First-principles data

Task: estimate the r2SCAN result for RhCr3S6 (rhodium chromium sulfide) (R-3, no. 148).
Answer: density of electronic states g(E) within roughly 0.4 eV on either side of the Fermi level 0.162 states/eV per atom, spin polarisation near the Fermi level 33.25 % and largest on-site spin moment 2.821 μB

Q: What does v2-sregTM give for a neutral Pd-on-Ag antisite (Pd_Ag) in La2Pd3AgP4 (lanthanum palladium silver phosphide) (P-4m2, no. 115) (40 atoms/cell)?
A: The density of electronic states g(E) within roughly 0.4 eV on either side of the Fermi level is 0.343 states/eV per atom.

Task: estimate the LDA result for Pt10PbGeP2 (I4/mmm, no. 139).
Answer: density of electronic states g(E) within roughly 0.4 eV on either side of the Fermi level 0.417 states/eV per atom

Task: estimate the MS-PBEl result for PtTe (platinum telluride) (R-3m, no. 166).
Answer: density of electronic states g(E) within roughly 0.4 eV on either side of the Fermi level 0.435 states/eV per atom

Task: estimate the LAK result for a neutral Te vacancy (V_Te) (site 3 of 3) in La2SbTe3 (P4/nmm, no. 129) (24 atoms/cell) (remark: doubtful).
Answer: density of electronic states g(E) within roughly 0.4 eV on either side of the Fermi level 0.235 states/eV per atom

Task: estimate the BEEF-vdW result for a Hf-on-Ba substitution (Hf_Ba) (5-fold site) in intermetallic Ba4Au3 (P-1, no. 2) (1 of 20 replaced).
Answer: density of electronic states g(E) within roughly 0.4 eV on either side of the Fermi level 0.820 states/eV per atom

Task: estimate the HSE12 result for Si5C2Sn3 (Cm, no. 8).
Answer: density of electronic states g(E) within roughly 0.4 eV on either side of the Fermi level 0.167 states/eV per atom

Task: estimate the r2SCAN result for a Pb-on-vanadium substitution (Pb_V) in tetragonal rutile VO2 (1 of 8 replaced).
Answer: density of electronic states g(E) within roughly 0.4 eV on either side of the Fermi level 0.349 states/eV per atom, spin polarisation near the Fermi level 98.33 %, total spin moment per cell 7 μB and largest on-site spin moment 1.076 μB

Task: estimate the BEEF-vdW result for ZrTiSiGe (Pm, no. 6) (remark: doubtful: the average over energy may be far from the value at the Fermi level itself, and can even change the other way).
Answer: density of electronic states g(E) within roughly 0.4 eV on either side of the Fermi level 0.451 states/eV per atom

Task: estimate the r²SCAN+SOC result for PtGaSi (platinum gallium silicide) (F-43m, no. 216).
Answer: density of electronic states g(E) within roughly 0.4 eV on either side of the Fermi level 0.308 states/eV per atom

Q: What does HSE06 give for Ca substituting for Mg in SrMg2Rh2 (I4/mmm) (5.56% Ca)?
A: The density of electronic states g(E) within roughly 0.4 eV on either side of the Fermi level is 0.296 states/eV per atom.

Task: estimate the BEEF-vdW result for In4NAs2Sb (R3m).
Answer: density of electronic states g(E) within roughly 0.4 eV on either side of the Fermi level 0.129 states/eV per atom

Task: estimate the HISS result for an Au-on-Ni substitution (Au_Ni) in L12 Ni3Ge (doped with 16.7% gold).
Answer: density of electronic states g(E) within roughly 0.4 eV on either side of the Fermi level 0.296 states/eV per atom

Q: What does r2SCAN give for an In-on-Pd substitution (In_Pd) in intermetallic MoPd2 (I4/mmm, no. 139) (1 of 18 replaced)?
A: The density of electronic states g(E) within roughly 0.4 eV on either side of the Fermi level is 0.726 states/eV per atom.

Task: estimate the PBEsol result for a Sn-on-Ir substitution (Sn_Ir) in IrGe4 (iridium germanide) (P3121, no. 152) (1 of 6 replaced).
Answer: density of electronic states g(E) within roughly 0.4 eV on either side of the Fermi level 0.305 states/eV per atom

Task: estimate the HSE06 result for Pd2Se3 (palladium selenide) (R-3c, no. 167).
Answer: density of electronic states g(E) within roughly 0.4 eV on either side of the Fermi level 0.425 states/eV per atom